Simulation summary

Compound; Symmetry; System; Theory; Remark; Mean transverse strain [%]
Zr2OsCu; P4/mmm; uniaxial strain ∥ [110]: -1.6%; DFT-PBE; -; 0.599
HfTiN2; P-6m2; uniaxial strain ∥ [1-100]: +2%; DFT-PBEsol; -; -0.390
h-BN-type magnesia; -; uniaxial strain ∥ [0001]: +2.25%; DFT-PBE; -; -0.547
wurtzite gallium(III) arsenide; P63mc; uniaxial strain ∥ [11-20]: +2.4%; DFT-PBE; -; -0.496
NiAgCu2; I-4m2; uniaxial strain ∥ [110]: -2.4%; DFT-r2SCAN; -; 0.832
Hf3Ti2N5; R-3m; uniaxial strain ∥ [0001]: -1%; DFT-PBE; -; 0.297
In2GaPSb2; I-4m2; -2% uniaxial strain along [001]; DFT-r2SCAN; -; 0.681
SbB7N8; Cm; -0.75% uniaxial strain along [010]; PBE+D3(BJ); doubtful: the k-mesh, or the interpolation on it, may be too coarse; -0.001
ZrMoC2; R-3m; uniaxial strain ∥ [0001]: -3.6%; DFT-PBE; -; 0.942
MgMnGe; P4/nmm; uniaxial strain ∥ [001]: -1.5%; DFT-PBE; -; 0.339
Pt2SSe3; P3m1; -1.2% uniaxial strain along [11-20]; PBE+D3(BJ); -; 0.489
Sn2PtS5Se; P3m1; uniaxial strain ∥ [0001]: -0.5%; PBE+D3(BJ); -; 0.058
wurtzite AlN; P63mc; +0.5% uniaxial strain along [1-100]; DFT-PBEsol; -; -0.128
Co3PdSi4; R3; uniaxial strain ∥ [0001]: +0.5%; DFT-PBE; -; -0.156
h-boron nitride; -; uniaxial strain ∥ [1-100]: -1%; rev-vdW-DF2; -; 0.085
wurtzite indium(III) nitride; P63mc; uniaxial strain ∥ [0001]: -1%; DFT-PBEsol; -; 0.286
Pb2TiSnO6; P4mm; uniaxial strain ∥ [110]: -2%; rVV10; -; 1.225
InAlN2; P3m1; uniaxial strain ∥ [0001]: +1.5%; DFT-PBEsol; -; -0.391
LaNi3; R-3m; uniaxial strain ∥ [1-100]: -1%; DFT-PBEsol; -; 0.369
TiCoNiSi6; P3m1; uniaxial strain ∥ [11-20]: +1%; DFT-PBE; -; -0.329
Sn2Si3Ge5; R3m; uniaxial strain ∥ [0001]: -0.75%; DFT-PBE; -; 0.127
LiBaGaP2; I-4m2; -2% uniaxial strain along [001]; DFT-PBEsol; -; 0.479
GaAl2Sb3; I-4m2; uniaxial strain ∥ [001]: -0.5%; DFT-PBEsol; -; 0.166
In5GaP6; P-4m2; uniaxial strain ∥ [001]: -1%; DFT-PBEsol; -; 0.366